Computed values

With PET-OMat-S (machine-learned potential), we obtain for cubic LaAlO3 (Pm-3m) (+1% biaxial strain in the (111) plane) a strain energy per atom of 2.949 meV atom⁻¹ and a direction-averaged in-plane stress σ<sub>ip</sub> (positive for tension) of 4.199 GPa.
Calculations on NbRu3O8 (Cmmm) (at 4 GPa) with DFT-PBE yield an a of 6.645 Å, a cell length b of 6.746 Å, a c of 5.765 Å, a theoretical density of 6.736 g/cc, a mean nearest-neighbor separation of 1.957 Å and a minimum first-shell coordination distance d<sub>min</sub> of Ru of 1.878 Å.
In the lab, unstrained BN (hexagonal, P63/mmc) shows a band gap of 6.4 eV (approximate). Calculations on hexagonal BN (under uniaxial strain of -1.5% in the [1-100] direction) with GW (G0W0 from PBE) yield a computed VBM–CBM gap of 5.13 eV.
With DFT-PBE, we obtain for CO<sub>4</sub>Sn (I-4) a frequency of the lowest Γ-point optical mode (negative values denote imaginary frequencies) of 148.2 1/cm, a relative permittivity ε<sub>r</sub> (electronic contribution, averaged over directions) of 3.448, a zero-frequency electronic refractive index (directional average) of 1.857 and a signed birefringence (n<sub>ε</sub> − n<sub>ω</sub>) of 0.012.